Q: What does a dielectric-dependent hybrid + SOC give for the LaY0.5Ga0.5O3/LaSc0.75Al0.25O3 interface on a (001) LaY0.5Ga0.5O3 substrate?
A: The hole barrier from the first layer into the second is -0.068 eV, the theoretical first layer's gap is 6.672 eV and the theoretical second layer's gap is 6.212 eV.

Q: What does HSE06 + SOC give for the CdTe0.25S0.75/In0.9375Al0.0625As0.6875P0.3125 interface on a (110) GaSb substrate?
A: The hole barrier from the first layer into the second is -0.599 eV, the theoretical first layer's gap is 1.353 eV and the theoretical second layer's gap is 0.488 eV.

Q: What does a dielectric-dependent hybrid + SOC give for the SrZrO3/Sr0.5Ba0.5ZrO3 interface on a (001) SrZrO3 substrate?
A: The hole barrier from the first layer into the second is -0.059 eV, the theoretical first layer's gap is 5.925 eV and the theoretical second layer's gap is 5.488 eV.

Q: What does HSE06 + SOC give for Al0.9375Ga0.0625N/Al0.4375Ga0.5625N on AlN(0001) (remark: this method failed a lab check: barrier for holes)?
A: The hole barrier from the first layer into the second is -0.454 eV.

Q: What does a dielectric-dependent hybrid + SOC give for the β-Al0.75In0.5Ga0.75O3/β-Ga1.75In0.25O3 interface on a (−201) β-Al0.75In0.5Ga0.75O3 substrate (remark: this method failed a lab check: barrier for holes)?
A: The hole barrier from the first layer into the second is 0.112 eV.

Q: What does a dielectric-dependent hybrid + SOC give for PbHf0.5Sn0.5O3/BaHf0.25Sn0.75O3 on PbHf0.5Sn0.5O3(001)?
A: The hole barrier from the first layer into the second is 1.025 eV, the theoretical first layer's gap is 3.609 eV and the theoretical second layer's gap is 4.735 eV.

Q: What does a dielectric-dependent hybrid + SOC give for the β-Ga2O3/β-Al0.5In0.25Ga1.25O3 interface on a (001) β-Al0.5Ga1.5O3 substrate (remark: this method failed a lab check: barrier for holes)?
A: The hole barrier from the first layer into the second is -0.065 eV.

Task: estimate the HSE06 + SOC result for GaN/In0.125Al0.4375Ga0.4375N on GaN(10−10) (remark: this method failed a lab check: barrier for holes).
Answer: hole barrier from the first layer into the second 0.207 eV